Crystal, Symmetry, Case, measured, Theory, Computed smallest direct gap [eV]
ordered Mg₀.₅Zn₀.₅Cl₂, P4̄m2, -1% uniaxial strain along [110], -, LAK, 5.039
RbMg₂AsSe, I4̄m2, -, -, GW (G0W0@PBE), 1.536
ordered Hf₀.₂₅Zr₀.₇₅O₂, P4̄2m, -, -, HSE06, 5.908
ordered Ge₁.₅Si₁.₅N₄, P6̄, -, -, PBE, 3.267
rutile (TiO₂), -, at 3 GPa, "TiO2 (rutile, P42/mnm) at ambient pressure: smallest direct gap = 3.2 eV", PBEsol, 1.872
hexagonal CrSi₂, -, at 1.5 GPa, CrSi2 (P6222) at ambient pressure: smallest direct gap = 0.67 eV (optical absorption), r²SCAN, 0.795
ordered Ge₀.₅Si₀.₅O₂, Cmmm, +0.8% biaxial strain in the (001) plane, -, HSE06@PBE, 4.531
monoclinic Ga₂O₃, -, +3% biaxial strain in the (001) plane, "unstrained Ga2O3 (β, C2/m): smallest direct gap = 4.9 eV (ARPES)", PBE0@PBE, 4.225
CaPbSn₂O₆, P4/mmm, -, -, r²SCAN, 3.310
ordered Cd₀.₇₅Hg₀.₂₅Te, Cm, -, "Cd0.75Hg0.25Te (alloy, F-43m): optical gap = 1.03 eV (film, electrodeposited, annealed at 300 C, optical absorption)", HSE06@PBE, 1.018
InGaS₂Te, Imm2, -, -, PBE0, 3.436
2H-CuInO2, P63/mmc, -3% biaxial strain in the (0001) plane, -, r2SCAN+rVV10, 1.220
ReNbS2Te2, -, "sheet, +3.6% biaxial strain in its plane", -, HSE06, 1.625
Cd₃Hg₃SSe₅, P3m1, -, -, HSE06, 0.604
BaSrZrTiO₆, F4̄3m, -, -, GLLB-SC, 4.753
cubic perovskite SrZrO₃, -, -, -, GW (G0W0@PBE), 5.272